Calculated properties

| Crystal | Symmetry | Case | Theory | Calculated band gap [eV] |
|---|---|---|---|---|
| Zn2Hg2SSe3 | P3m1, #156 | +2.4% (0001) biaxial strain | B3PW91 | 1.09 |
| ZnIn2SnP4 | Fmm2, #42 | - | r2SCAN0 | 2.44 |
| Mg3Hg4Se2Te5 | R3m | - | HSE06 hybrid DFT | 0.57 |
| Pb3Cd2S3Te2 | R3m, #160 | - | r2SCAN meta-GGA | 0.84 |